ligand-transfer intermediate in the gas-phase reaction Ir(CH$_{2}$CHCH$_{2}$)(CO)$_{3}$ + Si$_{2}$H$_{6}$ → IrH(CO)$_{3}$ + CH$_{2}$CHCH$_{2}$SiH$_{2}$SiH$_{3}$, singlet, with only the breaking Ir–C and forming Ir–H bonds present among the reacting bonds; ωB97M-V//ωB97X-D3(BJ) (remark: not checked against measurements); ΔH(298 K) relative to separated reactants: -52.1 kJ mol⁻¹
the reactant complex of the gas-phase protolysis MoCp(CO)2(NO) + HCOOH → Mo(HCOO)(CO)2(NO) + CpH, singlet; r²SCAN-D4//ωB97X-D3(BJ) (remark: not checked against measurements); ΔH(298 K) relative to separated reactants: -26.0 kJ mol⁻¹
product complex for the gas-phase ligand-exchange reaction WF$_{6}$ + Al(CH$_{3}$)$_{3}$ → W(CH$_{3}$)F$_{5}$ + Al(CH$_{3}$)$_{2}$F, 2S+1 = 1; PW6B95-D3(BJ)//ωB97X-D3(BJ) (remark: not checked against measurements); ΔH(298 K) relative to separated reactants: -146.9 kJ mol⁻¹
reactant complex of the gas-phase protolysis WH2Cp2 + HCl → WH2CpCl + CpH, 2S+1 = 1; PBE0-D3(BJ)//ωB97X-D3(BJ) (remark: not checked against measurements); ΔH(298 K) relative to separated reactants: -38.9 kJ mol⁻¹
product complex of the gas-phase oxygen transfer Ru(C6H6) + N2O → RuO(C6H6) + N2, multiplicity = 3; ωB97M-V//ωB97X-D3(BJ) (ωB97X-V for some structures) (remark: not checked against measurements); ΔH(298 K) relative to separated reactants: -287.0 kJ mol⁻¹
gas-phase MoCl$_{4}$···SiH$_{2}$Cl$_{2}$ adduct formed prior to ligand exchange to MoHCl$_{3}$ and SiHCl$_{3}$, multiplicity = 3; PBE0-D3(BJ)//ωB97X-D3(BJ) (remark: not checked against measurements); ΔH(298 K) relative to separated reactants: -15.6 kJ mol⁻¹
the product complex of the gas-phase ligand exchange Ir(acac)(CO)2 + Zn(C2H5)2 → Ir(C2H5)(CO)2 + Zn(C2H5)(acac), singlet; acac: acetylacetonate; PBE0-D3(BJ)//ωB97X-D3(BJ) (remark: not checked against measurements); ΔH(298 K) relative to separated reactants: -44.4 kJ mol⁻¹
intermediate in the insertion RhCl(CO)$_{2}$(g) + SiH$_{2}$(g) → Rh(SiH$_{2}$Cl)(CO)$_{2}$(g), off-pathway species, S = 0, with both reactant-side and product-side bonds; ωB97M-V//ωB97X-D3(BJ) (remark: not checked against measurements); ΔH(298 K) relative to separated reactants: -223.7 kJ mol⁻¹
pre-reaction complex of the gas-phase silylation Al(CH$_{3}$)$_{2}$Cl + SiH$_{2}$Cl$_{2}$ → Al(SiHCl$_{2}$)(CH$_{3}$)$_{2}$ + HCl, 2S+1 = 1; r²SCAN-D4//ωB97X-D3(BJ) (remark: not checked against measurements); ΔH(298 K) relative to separated reactants: -30.6 kJ mol⁻¹
reactant complex (RC) for the ligand-exchange reaction SiBr₄ + AlCl₃ → SiBr₃Cl + AlBrCl₂ in the gas phase, spin multiplicity 1; r²SCAN-D4//ωB97X-D3(BJ) (remark: not checked against measurements); ΔH(298 K) relative to separated reactants: -31.4 kJ mol⁻¹
the product complex of the gas-phase reaction MoOF4 + HOSiH2OSiH2OH → MoO(OSiH2OSiH2OH)F3 + HF, singlet; second reactant: a molecular model of a pair of neighbouring silanols; surface modeled: silica; r²SCAN-D4//ωB97X-D3(BJ) (remark: not checked against measurements); ΔH(298 K) relative to separated reactants: -83.5 kJ mol⁻¹
the product complex of the gas-phase reaction HfCpCl3 + Si(OCH3)(OSiH3)3 → Hf(OSi(OSiH3)3)Cl3 + cyclo[CH(CH3)CHCHCHCH], singlet; second reactant: a molecular model of a methoxy group; surface modeled: silica; PW6B95-D3(BJ)//ωB97X-D3(BJ) (remark: not checked against measurements); ΔH(298 K) relative to separated reactants: -86.2 kJ mol⁻¹
product complex for the gas-phase ligand-exchange reaction Al(C$_{2}$H$_{5}$)$_{3}$ + Al(CH$_{3}$)$_{3}$ → Al(C$_{2}$H$_{5}$)$_{2}$(CH$_{3}$) + Al(C$_{2}$H$_{5}$)(CH$_{3}$)$_{2}$, 2S+1 = 1; PBE0-D3(BJ)//ωB97X-D3(BJ) (remark: not checked against measurements); ΔH(298 K) relative to separated reactants: -99.7 kJ mol⁻¹
intermediate of the gas-phase ligand exchange Ni(CH2CHCH2)Cp + Al(CH3)3 → Ni(CH3)Cp + Al(CH2CHCH2)(CH3)2, singlet, both breaking and forming bonds present; PBE0-D3(BJ)//ωB97X-D3(BJ) (remark: not checked against measurements); ΔH(298 K) relative to separated reactants: -7.3 kJ mol⁻¹
intermediate formed en route from IrCl₃ and SiH₄ to Ir(SiH₃)Cl₂ and HCl in the gas phase, triplet, whose only reacting bonds are the old Ir-Cl and the new Ir-Si; r²SCAN-D4//ωB97X-D3(BJ) (remark: not checked against measurements; strong spin-orbit coupling is left out); ΔH(298 K) relative to separated reactants: -112.4 kJ mol⁻¹
reactant complex of the gas-phase oxidative addition Ru(cymene) + SiH2Cl2 → Ru(SiH2Cl)(cymene)Cl, triplet; cymene: p-cymene; r²SCAN-D4//ωB97X-D3(BJ) (ωB97X-V for some structures) (remark: not checked against measurements); ΔH(298 K) relative to separated reactants: -18.2 kJ mol⁻¹